DFT results

formula	case	method	remark	result
shorted ferroelectric capacitor with P4mm KNbO3(001) meeting the terminal Co plane of CoAl(001) at both interfaces	17 cation planes thick, ending in KO, CsCl-type CoAl strained to fit the film, abrupt single-domain model, at the interface that the polarization points toward	r2SCAN+rVV10	not checked against measurements	areal density of contacts from the film's O to the electrode's Co 6.3 per nm²; shortest length of contacts from the film's O to the electrode's Co 1.93 Å; mean length of contacts from the film's O to the electrode's Co 1.93 Å; areal density of contacts from the film's K to the electrode's Co 31.7 per nm²; shortest length of contacts from the film's K to the electrode's Co 2.38 Å; mean length of contacts from the film's K to the electrode's Co 3.30 Å
MFM capacitor at V = 0 (film: Pca21 Hf0.5Zr0.5O2 (111), both electrodes: Co (0001))	6 cation planes thick, ordered alloy, hcp Co strained to fit the film, abrupt single-domain model, polarization counted from cubic fluorite, at the interface that the polarization points away from	r2SCAN+rVV10	not checked against measurements	areal density of contacts from the film's O to the electrode's Co 13.3 per nm²; shortest length of contacts from the film's O to the electrode's Co 1.98 Å; mean length of contacts from the film's O to the electrode's Co 2.08 Å; areal density of contacts from the film's Zr to the electrode's Co 17.7 per nm²; shortest length of contacts from the film's Zr to the electrode's Co 2.89 Å; mean length of contacts from the film's Zr to the electrode's Co 3.19 Å
shorted ferroelectric capacitor with P4mm PbTiO3(001) meeting the terminal Co plane of CoAl(001) at both interfaces	17 cation planes thick, ending in PbO, CsCl-type CoAl strained to fit the film, abrupt single-domain model, at the interface that the polarization points away from	r2SCAN+rVV10	not checked against measurements	areal density of contacts from the film's O to the electrode's Co 6.6 per nm²; shortest length of contacts from the film's O to the electrode's Co 1.80 Å; mean length of contacts from the film's O to the electrode's Co 1.80 Å; areal density of contacts from the film's Pb to the electrode's Co 6.6 per nm²; shortest length of contacts from the film's Pb to the electrode's Co 2.47 Å; mean length of contacts from the film's Pb to the electrode's Co 2.47 Å